Relaxed structures from a DFT study of Mn substituting for Mo at the coincidence interface of tetragonal MoSi2(110) with Si-terminated 3C-SiC(111)

They can include metastable forms and reference structures, such as a clean host or a free molecule. Learned potentials proposed many of the starting structures, and made any amorphous part.

A periodic cell (C36MnMo23Si84), relaxed in r2SCAN with the first 30 atoms held:
144
Lattice="9.0347 0 0 4.4959 7.8367 0 -0.4958 0.0552 24.0466" pbc="T T T"
Si 1.462 2.623 20.817
Si 4.448 2.596 20.824
Si 2.939 5.212 20.77
Si 4.48 7.847 20.835
Si 7.48 7.832 20.814
Si 10.461 7.825 20.773
Si 7.458 2.603 20.939
Si 5.952 5.205 20.933
Si 8.965 5.215 20.911
C 11.989 6.964 21.324
C 2.941 1.724 21.387
C 5.919 1.68 21.503
C 4.384 4.33 21.497
C 7.455 4.339 21.492
C 10.521 4.354 21.494
C 8.992 6.992 21.493
C 9.02 1.738 21.565
C 5.98 6.989 21.563
Si 11.907 6.914 23.203
Si 2.877 1.684 23.277
Si 9.576 2.962 23.502
Mo 2.838 4.301 23.549
Si 7.32 6.858 23.499
Mo 5.127 0.347 23.55
Mo 0.604 0.367 23.583
Si 7.329 1.659 23.645
Si 5.136 2.99 23.623
Si 5.071 5.556 23.643
Mo 7.377 4.29 23.733
Si 9.638 5.598 23.667
Si 2.204 0.954 1.71
Si 2.234 3.574 1.74
Si 4.483 7.506 1.716
Si 8.987 7.513 1.739
Si 6.723 0.934 1.776
Mo 4.471 2.267 1.791
Mo 8.995 2.27 1.82
Si 6.738 3.58 1.833
Si 4.434 4.884 1.775
Si 8.985 4.882 1.83
Mo 6.725 6.19 1.82
Mo 11.247 6.192 1.819
Si 3.356 1.624 4.028
Si 7.881 1.625 4.042
Si 5.584 2.915 4.04
Si 10.112 2.918 4.043
Si 5.608 5.546 4.039
Si 10.134 5.55 4.039
Si 7.841 6.84 4.039
Si 12.362 6.84 4.046
Mo 1.095 0.314 4.063
Mo 5.61 0.315 4.055
Mo 3.341 4.229 4.058
Mo 7.859 4.232 4.085
Si 2.207 0.964 6.311
Si 6.732 0.965 6.303
Mo 4.477 2.273 6.31
Mo 8.994 2.277 6.332
Si 2.22 3.587 6.311
Si 6.744 3.587 6.332
Si 4.455 4.881 6.305
Si 8.977 4.879 6.332
Mo 6.725 6.191 6.33
Mo 11.239 6.196 6.317
Si 4.475 7.507 6.314
Si 8.99 7.504 6.298
Mo 5.611 0.332 8.543
Mo 3.334 4.225 8.548
Mo 1.088 0.32 8.601
Si 3.367 1.641 8.564
Si 7.886 1.63 8.591
Si 5.581 2.925 8.591
Si 10.1 2.912 8.632
Mo 7.863 4.225 8.639
Si 10.131 5.548 8.623
Si 5.607 5.555 8.579
Si 7.848 6.841 8.573
Si 12.361 6.843 8.603
Mn 4.473 2.317 10.597
Si 4.468 4.857 10.742
Si 2.3 0.979 10.774
Si 6.639 0.993 10.758
Si 2.298 3.556 10.833
Mo 6.717 6.199 10.796
Mo 11.255 6.194 10.763
Si 8.989 7.566 10.751
Mo 9.022 2.248 10.927
Si 6.659 3.566 10.865
Si 4.482 7.448 10.92
Si 8.999 4.908 10.979
Si 4.458 2.563 13.028
Si 1.41 2.62 13.243
Si 2.913 5.233 13.186
Si 6.017 5.262 13.211
Si 7.4 7.734 13.199
Si 10.49 7.772 13.195
Si 7.499 2.65 13.265
Si 8.969 5.168 13.297
Si 4.456 7.847 13.321
C 2.946 1.698 13.764
C 5.974 1.717 13.791
C 4.466 4.329 13.758
C 10.489 4.335 13.93
C 8.959 6.938 13.853
C 11.988 6.959 13.916
C 8.973 1.746 13.952
C 7.462 4.352 13.966
C 5.926 6.962 13.977
Si 2.954 1.72 15.704
Si 5.973 1.73 15.732
Si 4.463 4.337 15.709
Si 8.979 1.745 15.835
Si 7.464 4.343 15.822
Si 10.479 4.335 15.795
Si 8.959 6.948 15.765
Si 5.949 6.957 15.83
Si 11.981 6.956 15.802
C 1.465 0.873 16.421
C 4.459 0.861 16.362
C 7.469 0.866 16.424
C 2.964 3.455 16.369
C 5.955 3.464 16.412
C 4.448 6.066 16.419
C 7.462 6.083 16.45
C 10.465 6.081 16.408
C 8.971 3.481 16.465
Si 1.463 0.87 18.303
Si 4.462 0.862 18.268
Si 7.475 0.865 18.314
Si 2.957 3.465 18.27
Si 5.961 3.47 18.328
Si 4.451 6.078 18.308
Si 7.459 6.073 18.343
Si 10.462 6.08 18.294
Si 8.961 3.478 18.352
C 1.444 2.61 18.937
C 4.456 2.596 18.93
C 2.938 5.204 18.893
C 4.462 7.834 18.935
C 7.459 7.82 18.932
C 10.458 7.825 18.896
C 7.463 2.586 19.002
C 5.941 5.215 18.995
C 8.974 5.22 18.993

A periodic cell (C36MnMo23Si84, net moment 1.4 μB), relaxed in r2SCAN with the first 30 atoms held:
144
Lattice="9.0347 0 0 4.4959 7.8367 0 -0.4958 0.0552 24.0466" pbc="T T T"
Si 1.462 2.623 20.817
Si 4.448 2.596 20.824
Si 2.939 5.212 20.77
Si 4.48 7.847 20.835
Si 7.48 7.832 20.814
Si 10.461 7.825 20.773
Si 7.458 2.603 20.939
Si 5.952 5.205 20.933
Si 8.965 5.215 20.911
C 11.989 6.964 21.324
C 2.941 1.724 21.387
C 5.919 1.68 21.503
C 4.384 4.33 21.497
C 7.455 4.339 21.492
C 10.521 4.354 21.494
C 8.992 6.992 21.493
C 9.02 1.738 21.565
C 5.98 6.989 21.563
Si 11.907 6.914 23.203
Si 2.877 1.684 23.277
Si 9.576 2.962 23.502
Mo 2.838 4.301 23.549
Si 7.32 6.858 23.499
Mo 5.127 0.347 23.55
Mo 0.604 0.367 23.583
Si 7.329 1.659 23.645
Si 5.136 2.99 23.623
Si 5.071 5.556 23.643
Mo 7.377 4.29 23.733
Si 9.638 5.598 23.667
Si 2.21 0.932 1.711
Si 2.239 3.55 1.74
Si 4.488 7.484 1.715
Si 8.994 7.489 1.74
Si 6.73 0.91 1.775
Mo 4.476 2.244 1.788
Mo 9.001 2.248 1.818
Si 6.744 3.556 1.832
Si 4.44 4.86 1.775
Si 8.992 4.859 1.829
Mo 6.73 6.167 1.819
Mo 11.254 6.167 1.817
Si 3.366 1.579 4.025
Si 7.893 1.58 4.042
Si 5.595 2.869 4.038
Si 10.124 2.873 4.045
Si 5.617 5.501 4.037
Si 10.146 5.504 4.036
Si 7.853 6.796 4.039
Si 12.374 6.796 4.046
Mo 1.104 0.27 4.059
Mo 5.62 0.271 4.052
Mo 3.351 4.183 4.055
Mo 7.871 4.187 4.081
Si 2.221 0.895 6.307
Si 6.75 0.899 6.304
Mo 4.492 2.204 6.299
Mo 9.012 2.208 6.334
Si 2.236 3.519 6.316
Si 6.762 3.522 6.318
Si 4.468 4.813 6.306
Si 8.997 4.815 6.329
Mo 6.738 6.126 6.322
Mo 11.257 6.131 6.304
Si 4.49 7.439 6.317
Si 9.004 7.436 6.301
Mo 5.64 0.232 8.536
Si 5.629 2.847 8.549
Mo 3.349 4.147 8.54
Mo 1.113 0.221 8.61
Si 3.353 1.535 8.553
Si 7.916 1.549 8.608
Mo 7.891 4.151 8.617
Si 5.629 5.46 8.572
Si 10.15 5.453 8.607
Si 7.845 6.744 8.582
Si 12.389 6.756 8.59
Si 10.121 2.822 8.662
Mo 4.504 2.206 10.644
Si 4.52 4.788 10.732
Mn 6.676 5.997 10.703
Mo 11.288 6.1 10.743
Si 9.023 7.419 10.717
Si 6.71 0.868 10.777
Si 2.32 0.765 10.924
Si 2.285 3.487 10.883
Si 6.723 3.495 10.867
Si 4.541 7.326 10.897
Mo 9.031 2.157 10.968
Si 8.973 4.871 10.961
Si 4.459 2.625 13.141
Si 2.88 0.082 13.231
Si 2.905 5.28 13.182
Si 6.02 5.311 13.179
Si 10.493 7.844 13.184
Si 1.438 2.681 13.271
Si 7.478 2.692 13.269
Si 8.953 5.22 13.278
Si 4.457 7.861 13.288
C 5.985 1.762 13.847
C 4.468 4.405 13.785
C 8.932 7.014 13.784
C 2.947 1.806 13.892
C 8.977 1.783 13.896
C 10.472 4.4 13.932
C 5.948 7.013 13.941
C 11.981 7.009 13.911
C 7.455 4.399 13.952
Si 4.462 4.388 15.725
Si 8.95 6.997 15.741
Si 2.952 1.781 15.762
Si 5.978 1.766 15.759
Si 8.979 1.774 15.814
Si 7.458 4.38 15.812
Si 10.474 4.379 15.797
Si 5.952 6.995 15.808
Si 11.981 6.996 15.794
C 1.458 0.905 16.423
C 4.459 0.897 16.379
C 7.477 0.899 16.429
C 2.959 3.513 16.397
C 5.953 3.504 16.421
C 8.966 3.51 16.45
C 4.45 6.114 16.42
C 7.462 6.12 16.434
C 10.456 6.127 16.394
Si 1.458 0.889 18.305
Si 4.462 0.881 18.276
Si 7.479 0.885 18.317
Si 2.955 3.497 18.283
Si 5.96 3.494 18.332
Si 8.958 3.496 18.345
Si 4.451 6.105 18.308
Si 7.459 6.095 18.334
Si 10.458 6.106 18.288
C 1.441 2.629 18.937
C 4.454 2.616 18.933
C 2.936 5.233 18.895
C 7.457 7.838 18.932
C 10.46 7.846 18.898
C 4.461 7.853 18.943
C 7.462 2.604 19.002
C 5.94 5.236 18.994
C 8.972 5.238 18.986

A periodic cell (C36MnMo23Si84, net moment 0.6 μB), relaxed in r2SCAN with the first 30 atoms held:
144
Lattice="9.0347 0 0 4.4959 7.8367 0 -0.4958 0.0552 24.0466" pbc="T T T"
Si 1.462 2.623 20.817
Si 4.448 2.596 20.824
Si 2.939 5.212 20.77
Si 4.48 7.847 20.835
Si 7.48 7.832 20.814
Si 10.461 7.825 20.773
Si 7.458 2.603 20.939
Si 5.952 5.205 20.933
Si 8.965 5.215 20.911
C 11.989 6.964 21.324
C 2.941 1.724 21.387
C 5.919 1.68 21.503
C 4.384 4.33 21.497
C 7.455 4.339 21.492
C 10.521 4.354 21.494
C 8.992 6.992 21.493
C 9.02 1.738 21.565
C 5.98 6.989 21.563
Si 11.907 6.914 23.203
Si 2.877 1.684 23.277
Si 9.576 2.962 23.502
Mo 2.838 4.301 23.549
Si 7.32 6.858 23.499
Mo 5.127 0.347 23.55
Mo 0.604 0.367 23.583
Si 7.329 1.659 23.645
Si 5.136 2.99 23.623
Si 5.071 5.556 23.643
Mo 7.377 4.29 23.733
Si 9.638 5.598 23.667
Si 2.209 0.939 1.71
Si 2.238 3.558 1.74
Si 4.487 7.491 1.714
Si 8.993 7.497 1.739
Si 6.728 0.918 1.774
Mo 4.475 2.251 1.787
Mo 9 2.255 1.818
Si 6.743 3.564 1.832
Si 4.439 4.868 1.774
Si 8.991 4.866 1.829
Mo 6.73 6.175 1.818
Mo 11.252 6.175 1.816
Mo 5.618 0.287 4.05
Si 3.365 1.593 4.024
Si 7.89 1.595 4.04
Si 5.594 2.884 4.037
Si 10.12 2.887 4.042
Si 5.616 5.516 4.036
Si 10.144 5.519 4.037
Si 7.851 6.81 4.038
Si 12.371 6.81 4.044
Mo 1.102 0.283 4.058
Mo 3.35 4.197 4.053
Mo 7.869 4.203 4.081
Si 2.213 0.916 6.302
Si 6.749 0.92 6.302
Mo 4.493 2.225 6.3
Mo 9.006 2.232 6.328
Si 2.231 3.54 6.307
Si 6.763 3.546 6.325
Si 4.469 4.836 6.3
Si 8.995 4.835 6.335
Mo 6.738 6.147 6.322
Mo 11.251 6.154 6.304
Si 4.483 7.46 6.316
Si 9.004 7.458 6.295
Mo 5.646 0.253 8.54
Si 3.355 1.565 8.53
Mo 3.346 4.173 8.521
Mo 1.083 0.252 8.6
Si 7.897 1.572 8.613
Si 5.63 2.875 8.558
Si 10.116 2.85 8.639
Mo 7.901 4.18 8.642
Si 5.623 5.494 8.579
Si 10.167 5.487 8.623
Si 7.864 6.785 8.565
Si 12.367 6.765 8.604
Mo 4.492 2.242 10.642
Si 4.451 4.837 10.731
Mn 11.312 6.062 10.651
Si 9.032 7.441 10.719
Si 6.695 0.809 10.839
Si 2.28 0.901 10.8
Si 2.274 3.55 10.836
Mo 6.721 6.148 10.793
Mo 9.034 2.179 10.946
Si 6.705 3.531 10.895
Si 4.422 7.363 10.893
Si 9.081 4.902 10.968
Si 4.449 2.615 13.136
Si 5.989 0.055 13.21
Si 1.413 2.636 13.248
Si 2.902 5.278 13.152
Si 6.017 5.287 13.21
Si 7.385 7.786 13.193
Si -0.046 0.039 13.309
Si 7.49 2.678 13.277
Si 8.967 5.198 13.285
C 2.933 1.729 13.815
C 4.453 4.391 13.783
C 8.963 6.986 13.806
C 5.973 1.785 13.877
C 10.491 4.368 13.908
C 11.963 7.004 13.879
C 8.968 1.774 13.953
C 7.467 4.387 13.967
C 5.921 6.993 13.969
Si 2.945 1.743 15.728
Si 4.457 4.376 15.723
Si 8.959 6.981 15.749
Si 5.974 1.768 15.771
Si 8.977 1.766 15.837
Si 7.464 4.371 15.822
Si 10.481 4.36 15.783
Si 5.943 6.985 15.824
Si 11.974 6.986 15.784
C 1.457 0.893 16.434
C 4.457 0.885 16.375
C 7.47 0.887 16.433
C 2.96 3.482 16.375
C 5.953 3.504 16.43
C 4.439 6.102 16.421
C 7.463 6.113 16.439
C 10.461 6.107 16.393
C 8.972 3.505 16.46
Si 1.46 0.882 18.309
Si 4.46 0.874 18.274
Si 7.476 0.877 18.319
Si 2.955 3.481 18.273
Si 5.96 3.491 18.336
Si 8.961 3.493 18.349
Si 4.447 6.098 18.309
Si 7.459 6.09 18.337
Si 10.46 6.095 18.287
C 1.442 2.623 18.939
C 4.455 2.609 18.932
C 2.936 5.219 18.893
C 4.46 7.847 18.943
C 7.458 7.832 18.935
C 10.458 7.837 18.897
C 7.462 2.599 19.002
C 5.939 5.233 18.996
C 8.973 5.233 18.989

A periodic cell (C36MnMo23Si84, net moment 2.3 μB), relaxed in r2SCAN with the first 30 atoms held:
144
Lattice="9.0347 0 0 4.4959 7.8367 0 -0.4958 0.0552 24.0466" pbc="T T T"
Si 1.462 2.623 20.817
Si 4.448 2.596 20.824
Si 2.939 5.212 20.77
Si 4.48 7.847 20.835
Si 7.48 7.832 20.814
Si 10.461 7.825 20.773
Si 7.458 2.603 20.939
Si 5.952 5.205 20.933
Si 8.965 5.215 20.911
C 11.989 6.964 21.324
C 2.941 1.724 21.387
C 5.919 1.68 21.503
C 4.384 4.33 21.497
C 7.455 4.339 21.492
C 10.521 4.354 21.494
C 8.992 6.992 21.493
C 9.02 1.738 21.565
C 5.98 6.989 21.563
Si 11.907 6.914 23.203
Si 2.877 1.684 23.277
Si 9.576 2.962 23.502
Mo 2.838 4.301 23.549
Si 7.32 6.858 23.499
Mo 5.127 0.347 23.55
Mo 0.604 0.367 23.583
Si 7.329 1.659 23.645
Si 5.136 2.99 23.623
Si 5.071 5.556 23.643
Mo 7.377 4.29 23.733
Si 9.638 5.598 23.667
Si 2.21 0.952 1.707
Si 2.239 3.572 1.738
Si 4.487 7.504 1.713
Si 8.992 7.51 1.737
Si 6.728 0.931 1.772
Mo 4.475 2.265 1.784
Mo 9.001 2.269 1.813
Si 6.743 3.578 1.831
Si 4.44 4.882 1.772
Si 8.991 4.88 1.827
Mo 6.73 6.188 1.813
Mo 11.253 6.19 1.811
Mo 1.104 0.307 4.05
Mo 5.62 0.311 4.046
Si 3.365 1.619 4.019
Si 7.89 1.621 4.034
Si 5.595 2.911 4.03
Si 10.121 2.914 4.036
Mo 3.351 4.225 4.047
Si 5.616 5.542 4.035
Si 10.144 5.545 4.033
Si 7.851 6.835 4.034
Si 12.372 6.836 4.039
Mo 7.869 4.23 4.073
Si 2.218 0.955 6.29
Si 6.749 0.959 6.3
Mo 4.492 2.266 6.286
Mo 9.008 2.272 6.312
Si 2.235 3.581 6.302
Si 6.759 3.581 6.314
Si 4.47 4.874 6.303
Si 8.994 4.875 6.326
Mo 6.738 6.183 6.319
Mo 11.254 6.19 6.295
Si 4.483 7.498 6.306
Si 9.004 7.496 6.293
Mo 5.642 0.312 8.525
Si 3.351 1.617 8.514
Mo 3.343 4.227 8.526
Mo 1.092 0.312 8.576
Si 7.913 1.63 8.59
Si 5.63 2.93 8.553
Si 10.132 2.914 8.595
Mo 7.893 4.216 8.63
Si 5.625 5.54 8.586
Si 10.149 5.533 8.611
Si 7.863 6.836 8.569
Si 12.383 6.835 8.595
Mo 4.482 2.281 10.621
Si 2.275 0.934 10.779
Si 6.693 0.935 10.768
Mn 9.109 2.278 10.838
Si 4.493 4.874 10.756
Mo 6.727 6.2 10.797
Mo 11.274 6.174 10.757
Si 9.006 7.527 10.756
Si 2.267 3.564 10.854
Si 6.737 3.53 10.957
Si 8.999 4.957 10.955
Si 4.495 7.469 10.954
Si 4.441 2.575 13.125
Si 1.413 2.612 13.234
Si 2.906 5.241 13.194
Si 6.005 5.269 13.229
Si 7.381 7.746 13.21
Si 10.484 7.788 13.213
Si 7.44 2.68 13.267
Si 8.955 5.171 13.299
Si 4.44 7.822 13.319
C 2.923 1.698 13.813
C 5.963 1.72 13.845
C 4.454 4.347 13.801
C 8.948 6.946 13.847
C 8.941 1.752 13.876
C 10.476 4.332 13.918
C 11.97 6.959 13.938
C 7.455 4.37 13.986
C 5.916 6.964 13.996
Si 2.939 1.722 15.726
Si 4.455 4.348 15.733
Si 5.967 1.732 15.757
Si 8.964 1.746 15.799
Si 10.471 4.334 15.791
Si 7.457 4.351 15.834
Si 5.939 6.959 15.84
Si 8.95 6.954 15.768
Si 11.971 6.956 15.812
C 1.444 0.877 16.423
C 4.449 0.864 16.377
C 7.467 0.867 16.428
C 2.954 3.459 16.38
C 5.949 3.471 16.428
C 4.439 6.073 16.439
C 10.453 6.08 16.41
C 8.963 3.477 16.457
C 7.456 6.089 16.461
Si 1.452 0.873 18.303
Si 4.456 0.862 18.275
Si 7.475 0.866 18.316
Si 2.951 3.468 18.276
Si 5.957 3.473 18.336
Si 8.956 3.476 18.348
Si 4.446 6.081 18.318
Si 7.455 6.076 18.348
Si 10.455 6.08 18.295
C 1.438 2.611 18.94
C 4.451 2.598 18.935
C 2.933 5.206 18.899
C 4.457 7.836 18.944
C 7.452 7.823 18.936
C 10.455 7.826 18.897
C 7.459 2.586 19.005
C 5.937 5.217 19.002
C 8.969 5.218 18.995

A periodic cell (C36MnMo23Si84), relaxed in r2SCAN with the first 30 atoms held:
144
Lattice="9.0347 0 0 4.4959 7.8367 0 -0.4958 0.0552 24.0466" pbc="T T T"
Si 1.462 2.623 20.817
Si 4.448 2.596 20.824
Si 2.939 5.212 20.77
Si 4.48 7.847 20.835
Si 7.48 7.832 20.814
Si 10.461 7.825 20.773
Si 7.458 2.603 20.939
Si 5.952 5.205 20.933
Si 8.965 5.215 20.911
C 11.989 6.964 21.324
C 2.941 1.724 21.387
C 5.919 1.68 21.503
C 4.384 4.33 21.497
C 7.455 4.339 21.492
C 10.521 4.354 21.494
C 8.992 6.992 21.493
C 9.02 1.738 21.565
C 5.98 6.989 21.563
Si 11.907 6.914 23.203
Si 2.877 1.684 23.277
Si 9.576 2.962 23.502
Mo 2.838 4.301 23.549
Si 7.32 6.858 23.499
Mo 5.127 0.347 23.55
Mo 0.604 0.367 23.583
Si 7.329 1.659 23.645
Si 5.136 2.99 23.623
Si 5.071 5.556 23.643
Mo 7.377 4.29 23.733
Si 9.638 5.598 23.667
Si 2.204 0.954 1.707
Si 2.232 3.575 1.739
Si 4.481 7.506 1.712
Si 8.988 7.513 1.74
Si 6.721 0.933 1.777
Mo 4.469 2.268 1.788
Mo 8.993 2.27 1.82
Si 6.738 3.58 1.83
Si 4.433 4.884 1.773
Si 8.985 4.882 1.827
Mo 6.725 6.191 1.819
Mo 11.246 6.191 1.817
Si 3.355 1.623 4.018
Si 7.875 1.623 4.045
Si 5.583 2.913 4.031
Si 10.109 2.918 4.037
Si 5.607 5.548 4.034
Si 10.133 5.552 4.034
Si 7.843 6.843 4.043
Si 12.358 6.841 4.04
Mo 1.092 0.313 4.057
Mo 5.608 0.317 4.059
Mo 3.339 4.228 4.06
Mo 7.859 4.233 4.079
Si 2.2 0.96 6.289
Si 6.715 0.955 6.341
Mo 4.481 2.263 6.305
Mo 8.984 2.272 6.325
Si 2.215 3.588 6.309
Si 6.747 3.589 6.309
Si 4.452 4.881 6.303
Si 8.978 4.882 6.321
Mo 6.73 6.195 6.322
Mo 11.23 6.207 6.315
Si 4.468 7.504 6.3
Si 9.003 7.513 6.333
Mn 5.615 0.319 8.505
Si 3.352 1.611 8.504
Si 5.61 2.914 8.526
Mo 3.322 4.237 8.524
Mo 1.072 0.313 8.567
Si 7.879 1.627 8.579
Si 10.101 2.914 8.63
Mo 7.871 4.233 8.606
Si 5.599 5.552 8.572
Si 10.128 5.576 8.602
Si 7.857 6.845 8.56
Si 12.332 6.859 8.581
Mo 4.485 2.278 10.593
Si 6.665 0.953 10.68
Si 4.465 4.887 10.74
Mo 11.239 6.222 10.736
Si 9.007 7.541 10.694
Si 2.268 0.949 10.764
Si 2.257 3.578 10.845
Mo 6.72 6.208 10.774
Mo 9.011 2.234 10.912
Si 6.697 3.583 10.867
Si 4.476 7.455 10.907
Si 8.992 4.927 10.974
Si 4.461 2.569 13.107
Si 1.416 2.617 13.243
Si 2.918 5.236 13.187
Si 6.018 5.259 13.209
Si 7.402 7.744 13.191
Si 10.499 7.766 13.187
Si 7.502 2.643 13.264
Si 8.971 5.168 13.294
Si 4.459 7.848 13.326
C 2.94 1.696 13.794
C 5.989 1.707 13.809
C 4.468 4.341 13.785
C 8.961 6.942 13.839
C 10.492 4.337 13.924
C 11.994 6.959 13.919
C 8.978 1.748 13.952
C 7.465 4.35 13.96
C 5.932 6.961 13.971
Si 2.951 1.718 15.716
Si 5.982 1.725 15.74
Si 4.465 4.343 15.723
Si 8.982 1.744 15.836
Si 7.466 4.343 15.818
Si 10.482 4.336 15.792
Si 5.951 6.958 15.828
Si 8.961 6.951 15.758
Si 11.986 6.957 15.805
C 1.464 0.87 16.429
C 4.462 0.861 16.366
C 7.476 0.864 16.432
C 2.964 3.456 16.374
C 5.958 3.464 16.415
C 4.452 6.07 16.428
C 7.466 6.083 16.445
C 10.466 6.083 16.404
C 8.973 3.482 16.463
Si 1.463 0.869 18.306
Si 4.463 0.861 18.27
Si 7.479 0.864 18.318
Si 2.958 3.466 18.273
Si 5.963 3.47 18.329
Si 4.453 6.08 18.312
Si 7.461 6.073 18.34
Si 10.463 6.081 18.292
Si 8.962 3.479 18.351
C 1.444 2.61 18.938
C 4.457 2.596 18.931
C 2.939 5.205 18.894
C 4.463 7.834 18.941
C 7.461 7.819 18.933
C 10.46 7.825 18.897
C 7.464 2.586 19.003
C 5.943 5.215 18.995
C 8.975 5.22 18.992

A periodic cell (C36MnMo23Si84), relaxed in r2SCAN with the first 30 atoms held:
144
Lattice="9.0347 0 0 4.4959 7.8367 0 -0.4958 0.0552 24.0466" pbc="T T T"
Si 1.462 2.623 20.817
Si 4.448 2.596 20.824
Si 2.939 5.212 20.77
Si 4.48 7.847 20.835
Si 7.48 7.832 20.814
Si 10.461 7.825 20.773
Si 7.458 2.603 20.939
Si 5.952 5.205 20.933
Si 8.965 5.215 20.911
C 11.989 6.964 21.324
C 2.941 1.724 21.387
C 5.919 1.68 21.503
C 4.384 4.33 21.497
C 7.455 4.339 21.492
C 10.521 4.354 21.494
C 8.992 6.992 21.493
C 9.02 1.738 21.565
C 5.98 6.989 21.563
Si 11.907 6.914 23.203
Si 2.877 1.684 23.277
Si 9.576 2.962 23.502
Mo 2.838 4.301 23.549
Si 7.32 6.858 23.499
Mo 5.127 0.347 23.55
Mo 0.604 0.367 23.583
Si 7.329 1.659 23.645
Si 5.136 2.99 23.623
Si 5.071 5.556 23.643
Mo 7.377 4.29 23.733
Si 9.638 5.598 23.667
Si 2.206 0.953 1.706
Si 2.236 3.574 1.741
Si 4.484 7.504 1.712
Si 8.989 7.511 1.737
Si 6.725 0.932 1.774
Mo 4.472 2.265 1.786
Mo 8.998 2.27 1.818
Si 6.74 3.579 1.829
Si 4.434 4.882 1.776
Si 8.988 4.881 1.826
Mo 6.726 6.188 1.818
Mo 11.248 6.191 1.814
Si 3.357 1.623 4.018
Si 7.886 1.624 4.036
Si 5.585 2.914 4.029
Si 10.119 2.918 4.045
Si 5.606 5.541 4.041
Si 10.139 5.546 4.033
Si 7.843 6.837 4.032
Si 12.365 6.835 4.038
Mo 1.096 0.31 4.054
Mo 5.612 0.314 4.054
Mo 3.344 4.225 4.058
Mo 7.863 4.23 4.076
Si 2.205 0.959 6.288
Si 6.738 0.961 6.299
Mo 4.474 2.281 6.299
Mo 9.004 2.278 6.321
Si 2.237 3.592 6.349
Si 6.751 3.587 6.308
Si 4.444 4.869 6.339
Si 8.986 4.876 6.319
Mo 6.723 6.183 6.317
Mo 11.251 6.18 6.309
Si 4.475 7.5 6.299
Si 8.993 7.499 6.293
Mo 5.624 0.314 8.512
Si 3.336 1.646 8.502
Si 5.596 2.948 8.524
Mn 3.334 4.234 8.495
Mo 1.082 0.311 8.561
Si 7.887 1.625 8.584
Si 10.118 2.916 8.623
Mo 7.88 4.23 8.607
Si 5.603 5.549 8.563
Si 10.164 5.521 8.593
Si 7.857 6.84 8.564
Si 12.37 6.806 8.578
Mo 4.462 2.322 10.585
Si 4.445 4.875 10.681
Mo 11.273 6.164 10.72
Si 8.991 7.537 10.741
Si 2.26 0.96 10.768
Si 6.683 0.958 10.752
Si 2.266 3.587 10.811
Mo 6.71 6.203 10.772
Mo 9.028 2.249 10.902
Si 6.693 3.59 10.872
Si 4.479 7.447 10.921
Si 8.997 4.921 10.975
Si 4.452 2.578 13.108
Si 1.404 2.612 13.239
Si 2.908 5.245 13.181
Si 6.01 5.263 13.206
Si 7.396 7.744 13.195
Si 10.49 7.79 13.197
Si 7.502 2.644 13.269
Si 8.967 5.17 13.296
Si 4.454 7.851 13.334
C 2.934 1.698 13.795
C 5.98 1.722 13.822
C 4.458 4.349 13.78
C 8.958 6.944 13.84
C 10.488 4.336 13.921
C 11.982 6.968 13.919
C 8.972 1.747 13.967
C 7.459 4.354 13.96
C 5.927 6.963 13.975
Si 2.946 1.72 15.716
Si 5.976 1.732 15.747
Si 4.459 4.348 15.72
Si 8.977 1.746 15.842
Si 7.462 4.345 15.819
Si 10.478 4.336 15.79
Si 5.947 6.96 15.831
Si 8.958 6.953 15.76
Si 11.979 6.962 15.805
C 1.46 0.872 16.433
C 4.458 0.863 16.368
C 7.47 0.867 16.437
C 2.961 3.458 16.374
C 5.953 3.47 16.418
C 4.446 6.074 16.428
C 7.462 6.086 16.447
C 10.462 6.083 16.405
C 8.969 3.484 16.466
Si 1.461 0.87 18.308
Si 4.461 0.862 18.271
Si 7.475 0.865 18.32
Si 2.955 3.467 18.272
Si 5.96 3.473 18.33
Si 4.45 6.082 18.312
Si 7.459 6.075 18.341
Si 10.46 6.082 18.293
Si 8.96 3.481 18.352
C 1.442 2.611 18.939
C 4.455 2.597 18.932
C 2.937 5.206 18.895
C 4.461 7.835 18.943
C 7.459 7.82 18.935
C 10.457 7.826 18.899
C 7.462 2.587 19.004
C 5.94 5.217 18.997
C 8.973 5.221 18.994
